crystal; method; binding energy of CO2 [kJ/mol]; ρ [g/cc]; diameter of the largest free sphere (D_f) [angstrom]
K form of Al-substituted siliceous chabazite containing 0 Ge; PBE-D3; 39.8; 1.56; 3.3